Calculated properties

α-aluminium oxide (R3̄c), point defect As_O, charge +1
functional: DFT (r2SCAN)
net Bader charge of one oxygen atom located 2.0 Å from the centre of the defect: -1.47 e
net Bader charge of one aluminum atom located 2.2 Å from the centre of the defect: 2.42 e
average Bader charge of 2 Al atoms 2.3 Å from the defect center: 2.46 e
net Bader charge of one oxygen atom located 2.6 Å from the centre of the defect: -1.64 e
average Bader charge of 2 O atoms 2.7 Å from the defect center: -1.67 e
net Bader charge of one aluminum atom located 2.7 Å from the centre of the defect: 2.49 e

bare a-InGaZnO₄ surface, O atom (bonded to C, and to Zn of the surface) of intact adsorbed CoCp(CO)2, coverage 0.86 per nm²
functional: r2SCAN on r2SCAN+rVV10 geometries
remark: one small patch, and a learned potential made the glass; a bond of the surface opens
ground-state Bader charge of O: -1.25 e
Q_Bader of O (final state, incl. core-hole charge): -0.75 e
extra electrons in the adsorbate's Bader volumes with the core hole relative to the ground state (overestimate of charge transfer): 0.30

(101) surface of α-cristobalite SiO₂ bearing 2.4 trimethylsiloxy and 2.4 OH groups per square nanometer, surface O atom (bonded to 2 Si; 2.7 Å below the surface's top heavy atom; one of 4 alike)
functional: r2SCAN on r2SCAN+rVV10 geometries
remark: one of several forms of this termination
ground-state Bader charge of O: -1.63 e
Q_Bader of O (final state, incl. core-hole charge): -0.91 e
range (max − min) of O 1s shifts over like atoms in the initial-state approximation: 0.19 eV

hydroxylated m-HfO₂(1̄11) with terminal and bridging OH coverages of 2.3 and 2.3 nm⁻², O atom (in CO2; bonded to C, and to Hf of the surface; one of 2 alike) of reacted CO2 (turned into CHO3 (with OH from the slab, on Hf)), coverage 0.76 per nm²
functional: r2SCAN on r2SCAN+rVV10 geometries
remark: other products may be lower
ground-state Bader charge of O: -1.25 e
Q_Bader of O (final state, incl. core-hole charge): -0.71 e
extra electrons in the adsorbate's Bader volumes with the core hole relative to the ground state (overestimate of charge transfer): 0.33
range (max − min) of O 1s shifts over like atoms in the initial-state approximation: 0.16 eV

an extra O atom in amorphous Ti35Al15N50, in one cell, at the most stable site, with nearby atoms Al 1.78, Ti 1.95, Ti 2.37, Ti 2.45 Å away
functional: DFT (r2SCAN)
remark: a most stable site has a host atom moved to another place, and a lower one may have been missed; a learned potential made the glass
Bader effective charge of O: -1.45 e
approx. partial volume V_O: 7.0 Å^3
change in the cell's magnetic moment on adding O: -0.27 μB
maximum host-atom displacement (N atom): 2.32 Å

hexagonal lanthanum(III) oxide (P3̄m1), v_O–v_La, charge -1, on the O site with 4 La at 2.37 to 2.45 Å
functional: DFT (r2SCAN)
net Bader charge of one oxygen atom located 3.5 Å from the centre of the defect: -1.44 e
net Bader charge of one oxygen atom located 4.1 Å from the centre of the defect: -1.37 e
net Bader charge of one oxygen atom located 4.2 Å from the centre of the defect: -1.41 e
average Bader charge of 2 La atoms 4.4 Å from the defect center: 2.10 e
average Bader charge of 2 La atoms 5.3 Å from the defect center: 2.08 e

HfZrO₄ (hafnium zirconate) (Pc), point defect Ge_Hf, polar orthorhombic phase, Hf and Zr in alternate (001) planes, charge 0, atom: O with 1 Ge at 1.86 Å, 1 Hf at 2.22 Å and 1 Zr at 2.26 Å, 1.9 Å from the defect
functional: DFT (r2SCAN)
ground-state Bader charge of O: -1.32 e
O Bader charge variation ΔQ with respect to the perfect lattice: 0.01 e

monoclinic gallia, point defect Au_Ga, charge 0, on the Ga site with 6 O at 1.94 to 2.07 Å, atom: O with 2 Ga at 1.86 to 1.98 Å and 1 Au at 2.02 Å, 2.0 Å from the defect
functional: DFT (r2SCAN)
ground-state Bader charge of O: -1.11 e
O Bader charge variation ΔQ with respect to the perfect lattice: 0.19 e

TiN(100) (clean surface), O atom (bonded to C, and to Ti of the surface; one of 2 alike) of intact adsorbed CO2, coverage 0.86 per nm²
functional: r2SCAN on r2SCAN+rVV10 geometries
ground-state Bader charge of O: -1.23 e
Q_Bader of O (final state, incl. core-hole charge): -0.75 e
extra electrons in the adsorbate's Bader volumes with the core hole relative to the ground state (overestimate of charge transfer): 0.70

GaAs(110) (clean surface), O atom (bonded to C, and to Ga of the surface) of intact adsorbed acetic acid, coverage 0.74 per nm²
functional: r2SCAN on r2SCAN+rVV10 geometries
ground-state Bader charge of O: -1.26 e

bixbyite indium sesquioxide, Fᵢ–Sn_In, charge 0, on the In site with 6 O at 2.18 Å, atom: O with 1 Sn at 2.07 Å and 3 In at 2.16 to 2.28 Å, 2.1 Å from the defect
functional: DFT (r2SCAN)
ground-state Bader charge of O: -1.29 e
O Bader charge variation ΔQ with respect to the perfect lattice: 0.00 e

single O atom inserted into amorphous Ta₂N, in one cell, at the most stable site, with nearby atoms Ta 2.07, Ta 2.13, Ta 2.27, Ta 2.30 Å away
functional: DFT (r2SCAN)
remark: a most stable site has a host atom moved to another place, and a lower one may have been missed; a learned potential made the glass
Bader effective charge of O: -1.30 e
approx. partial volume V_O: 1.3 Å^3
maximum host-atom displacement (N atom): 2.59 Å